Calculated properties

compound, space group, theory, remark, result
double perovskite Cs₂AgAuCl₆, I4/mmm, r2SCAN meta-GGA, or more, largest principal value of the conduction-band effective mass tensor 50 m0; highest conduction- or valence-band effective mass m* in any direction with the r2SCAN functional 50 m0
InSn2I5, I4/mcm, r2SCAN+rVV10, or more, largest principal value of the conduction-band effective mass tensor 50 m0